[DFT (PBE)] cubic LaOF(1 1 0) surface (#216), film thickness 10.2 Å: average nearest-neighbor distance = 2.405 Å, extent of the slab's atomic coordinates along the surface normal = 8.608 Å, smallest interatomic separation = 2.287 Å
[DFT (PBE)] MoB₄(1 1 0) surface (#71), film thickness 7.6 Å: average nearest-neighbor distance = 1.825 Å, extent of the slab's atomic coordinates along the surface normal = 5.660 Å, smallest interatomic separation = 1.678 Å
[DFT-LDA] rutile TiO₂(1 1 0) surface (#136), film thickness 12.9 Å: average nearest-neighbor distance = 1.856 Å, extent of the slab's atomic coordinates along the surface normal = 12.39 Å, smallest interatomic separation = 1.785 Å
[DFT (PBEsol)] Si₅C₂Ge₃(0 1 0) surface (#8), film thickness 7.1 Å: average nearest-neighbor distance = 2.068 Å, extent of the slab's atomic coordinates along the surface normal = 7.065 Å, smallest interatomic separation = 1.805 Å
[PBE+D3(BJ)] SnSeS (#1), 2D sheet, 1L nanosheet: average nearest-neighbor distance = 2.625 Å, vertical distance between the top and bottom atoms = 3.245 Å, lattice parameter along the a axis = 6.472 Å, unit-cell parameter b = 11.21 Å
[PBE+D3(BJ)] Sb₄S₃Te₃ (#8), 2D sheet, 1L nanosheet: average nearest-neighbor distance = 2.793 Å, vertical distance between the top and bottom atoms = 7.289 Å, lattice parameter along the a axis = 4.047 Å, unit-cell parameter b = 6.963 Å
[DFT (PBEsol)] GaN, thin film exposing the (10-10) face, t ≈ 14 Å, outermost Ga atoms replaced with Al: average nearest-neighbor distance = 1.889 Å, vertical distance between the top and bottom atoms = 11.80 Å, substituent–host nearest-neighbor distance in the film = 1.775 Å
[DFT (PBEsol)] TaW2 (Fmmm), (001) surface, 20.2 Å film: average nearest-neighbor distance = 2.719 Å, extent of the slab's atomic coordinates along the surface normal = 17.93 Å, smallest interatomic separation = 2.704 Å
[DFT (PBEsol)] chalcopyrite BeSnP₂(1 1 0) surface, film thickness 9.5 Å: average nearest-neighbor distance = 2.232 Å, extent of the slab's atomic coordinates along the surface normal = 8.139 Å, smallest interatomic separation = 2.114 Å
[PBE+D3(BJ)] TiSnSe₄ (#11), 2D sheet, 2L: average nearest-neighbor distance = 2.588 Å, vertical distance between the top and bottom atoms = 9.307 Å, average spacing between adjacent layers = 5.994 Å
[DFT (PBEsol)] epsilon-Cu₃Sn(1 0 0) surface (#59), film thickness 8.5 Å: average nearest-neighbor distance = 2.600 Å, extent of the slab's atomic coordinates along the surface normal = 6.787 Å, smallest interatomic separation = 2.555 Å
[DFT (PBE)] CsRb(1 0 0) surface (#123), film thickness 10.4 Å: average nearest-neighbor distance = 5.175 Å, extent of the slab's atomic coordinates along the surface normal = 7.869 Å, smallest interatomic separation = 5.120 Å
[DFT (PBEsol)] KZnBi (P4/nmm), (100) surface, 9.4 Å film: average nearest-neighbor distance = 2.973 Å, extent of the slab's atomic coordinates along the surface normal = 7.551 Å, smallest interatomic separation = 2.735 Å
[PBE+D3(BJ)] Pt₂SSe₃ (#10), 2D sheet, 2L: average nearest-neighbor distance = 2.462 Å, vertical distance between the top and bottom atoms = 17.22 Å, average spacing between adjacent layers = 9.729 Å
[DFT (PBEsol)] FeB(0 0 1) surface (#62), film thickness 9.9 Å: average nearest-neighbor distance = 1.914 Å, extent of the slab's atomic coordinates along the surface normal = 8.889 Å, smallest interatomic separation = 1.685 Å
[DFT (PBE)] Co₂GaSn(1 1 0) surface (#123), film thickness 4.3 Å: average nearest-neighbor distance = 2.552 Å, extent of the slab's atomic coordinates along the surface normal = 2.635 Å, smallest interatomic separation = 2.501 Å
[DFT (PBE)] ZrTiN2 (R-3m), (10-10) surface, 3.6 Å film: average nearest-neighbor distance = 2.045 Å, extent of the slab's atomic coordinates along the surface normal = 4.043 Å, smallest interatomic separation = 1.944 Å
[PBE+D3(BJ)] claudetite I (As₂O₃), 2D sheet, 1L nanosheet: average nearest-neighbor distance = 1.819 Å, vertical distance between the top and bottom atoms = 3.994 Å, lattice parameter along the a axis = 4.552 Å, unit-cell parameter b = 6.824 Å
[PBE+D3(BJ)] 3R-WS2 (R3m), sheet, 2 layers: average nearest-neighbor distance = 2.409 Å, vertical distance between the top and bottom atoms = 9.222 Å, average spacing between adjacent layers = 6.069 Å
[PBE+D3(BJ)] CeLaTeI₂ (#160), 2D sheet, 1L nanosheet: average nearest-neighbor distance = 3.168 Å, vertical distance between the top and bottom atoms = 7.713 Å, lattice parameter along the a axis = 4.391 Å
[DFT (PBE)] HfMoN2 (P-6m2), (11-20) surface, 7.3 Å film: average nearest-neighbor distance = 2.053 Å, extent of the slab's atomic coordinates along the surface normal = 6.125 Å, smallest interatomic separation = 2.014 Å
[DFT (PBEsol)] Ta₃CN₂(0 1 0) surface (#8), film thickness 8.9 Å: average nearest-neighbor distance = 2.128 Å, extent of the slab's atomic coordinates along the surface normal = 7.228 Å, smallest interatomic separation = 2.003 Å
[DFT-LDA] Ga₈TeSe₃S₄, 2D sheet: average nearest-neighbor distance = 2.397 Å, vertical distance between the top and bottom atoms = 4.918 Å, lattice parameter along the a axis = 7.335 Å, Se–neighbour distance averaged over the 3 closest atoms = 2.423 Å, Te–neighbour distance averaged over the 3 closest atoms = 2.581 Å
[DFT (PBEsol)] NaSn₂(1 0 0) surface (#69), film thickness 4.7 Å: average nearest-neighbor distance = 3.060 Å, extent of the slab's atomic coordinates along the surface normal = 2.619 Å, smallest interatomic separation = 2.882 Å